Simulation summary

We ran r2SCAN on Al2BiLaO6 (I-42m, tetragonal) and found that its V/N is 10.8 Å³/atom. We ran EAM (force field) on L12-ordered NiPt3 and found that its V/N is 13.9 Å³/atom. When Sc2YN3 (P-3m1, trigonal) is calculated with r2SCAN, the minimum optical phonon frequency ω_min at the Γ point (imaginary modes negative) is 148.6 cm-1. We ran GFN1-xTB (tight binding) on diamond cubic Si and found that its Voigt-Reuss-Hill Poisson ratio ν_VRH is 0.265, its empirical Vickers hardness estimate is 7.072 GPa, its polycrystalline longitudinal sound velocity is 8.309 km/s, its aggregate shear-wave velocity VS is 4.698 km/s and its Debye temperature derived from elastic moduli is 555.4 K. In the lab, it shows a Poisson's ratio of 0.279, a microindentation hardness of 1150 kgf/mm², a longitudinal speed of sound of 9 km/s (anisotropic), a transverse speed of sound of 5.84 km/s and a Debye temperature of 640 K. We ran GW (G0W0 from PBE) on GeSiO4 (I41md) and found that its calculated band gap Eg is 5.90 eV. When Mo3W2 (Fmmm, orthorhombic) is calculated with PBEsol, the V/N is 15.5 Å³/atom. When TaTiC2 (R-3m, rhombohedral) is calculated with PET-OMat-S (machine-learned potential), the V/N is 10.7 Å³/atom. We ran SevenNet-l3i5 (machine-learned potential) on Cu2GaAlO4 (P-3m1) (+2% biaxial strain in the (0001) plane) and found that its V/N is 11.1 Å³/atom.